DFT results

homogeneous gas reaction B(CH₃)₃ + GeH₂ → CH₃B(CH₃)GeH₂CH₃ (bond insertion); PBE0-D3(BJ)//ωB97X-D3(BJ) (remark: the same calculation in ωB97M-V missed its lab check on activation energies); transition-state enthalpy at 298 K (relative to the separated reactants, singlet path, step 2 of 2): -70.8 kJ/mol
vapor-phase ligand metathesis of WOF₄ with Al(C₂H₅)₃ giving WO(C₂H₅)F₃ and Al(C₂H₅)₂F; PBE0-D3(BJ)//ωB97X-D3(BJ) (remark: not checked against measurements); transition-state enthalpy at 298 K (relative to the separated reactants, singlet path, step 1 of 2): -32.5 kJ/mol
gas-phase ligand exchange Co(Me-amd)2 + Al(CH3)3 → Co(Me-amd)(CH3) + Al(Me-amd)(CH3)2, Me-amd: N,N'-dimethylacetamidinate; PBE0-D3(BJ)//ωB97X-D3(BJ) (remark: not checked against measurements); transition-state enthalpy at 298 K (relative to the separated reactants, quartet path, step 2 of 2): -78.2 kJ/mol
CpNi(allyl) + BCl₃ → CpNiCl + BCl₂CH₂CHCH₂ exchange in the gas phase; r²SCAN-D4//ωB97X-D3(BJ) (remark: not checked against measurements; spin-contaminated); transition-state enthalpy at 298 K (relative to the separated reactants, singlet path, step 1 of 2): 48.3 kJ/mol
vapor-phase ligand metathesis of InCl₃ with BBr₃ giving InBrCl₂ and BBr₂Cl; PW6B95-D3(BJ)//ωB97X-D3(BJ) (remark: not checked against measurements); transition-state enthalpy at 298 K (relative to the separated reactants, singlet path, step 1 of 2): -20.4 kJ/mol
gas-phase ligand exchange Ti(CH3)2Cp2 + AlCl3 → Ti(CH3)2CpCl + AlCpCl2; ωB97M-V//ωB97X-D3(BJ) (remark: not checked against measurements; a lower saddle may exist); transition-state enthalpy at 298 K (relative to the separated reactants, singlet path, step 1 of 2): 22.5 kJ/mol
gas-phase protolysis Ti(CH3)2Cp2 + HI → Ti(CH3)Cp2I + CH4; PBE0-D3(BJ)//ωB97X-D3(BJ) (remark: the same calculation in ωB97M-V missed its lab check on activation energies); transition-state enthalpy at 298 K (relative to the separated reactants, singlet path, step 2 of 2): -57.0 kJ/mol
homogeneous gas reaction SiH₃N(CH₃)₂ + GeH₂ → CH₃N(CH₃)SiH₂GeH₃ (bond insertion); PW6B95-D3(BJ)//ωB97X-D3(BJ) (remark: the same calculation in ωB97M-V missed its lab check on activation energies; part of the path wasn't followed, so the barrier may be higher); transition-state enthalpy at 298 K (relative to the separated reactants, singlet path): -65.1 kJ/mol